First-principles data

Ba2NbO(PO4)2F (P21); HSE06 hybrid DFT; theoretical band gap: 4.8 eV
ScSe2 (#12); DD-r²SCANH with spin-orbit coupling; theoretical band gap: 1.0 eV
pyrochlore Ca2Ta2O7; r2SCAN meta-GGA; theoretical band gap: 2.8 eV
CsK(ClO4)2 (R-3m); HSE06 hybrid DFT; theoretical band gap: 7.9 eV
ScHfRh2 (#225); r2SCAN meta-GGA; theoretical band gap: 0.0 eV
Cu2FeSn3S8 (R-3m); an optimally tuned hybrid with spin-orbit coupling; theoretical band gap: 1.5 eV
MgZnSn2As4 (I-4); HSE06 with spin-orbit coupling; theoretical band gap: 0.9 eV
SrNH (Pnma); HSE06 hybrid DFT; theoretical band gap: 3.2 eV